an isolated pair of neutral Y and Os atoms, lowest electronic state found by scalar-relativistic r2SCAN => energy of the HOMO with the atoms 1.4 Å apart -3.09 eV, energy of the HOMO with the atoms 1.5 Å apart -3.27 eV, energy of the HOMO with the atoms 1.6 Å apart -3.51 eV, energy of the HOMO with the atoms 1.8 Å apart -3.71 eV, energy of the HOMO with the atoms 2 Å apart -4.03 eV
amorphous InGaZnO_x (In/Ga/Zn molar ratio 2/2/1), O atom (bonded to 1 In, 1 Ga and 2 Zn at 1.91 to 2.14 Å), no defects, quench #1 by r2SCAN with semicore states (remark: such values missed their lab check; a learned potential made the glass) => electric quadrupole coupling constant C_Q of the O-17 nucleus 1.96 MHz